DFT results

formula  case  functional  remark  passivation reaction energy (negative if exothermic) exchanging atoms with black P and Ge (Fermi level at mid-gap of Ge) [eV]
GeO2/Ge(001) interface with P substituting the Ge of a dangling bond backed by two Ge and one O  z = 0.8 Å into Ge, with z = 0 at interface 1  HISS  one site in one model; not checked against measurements  -0.72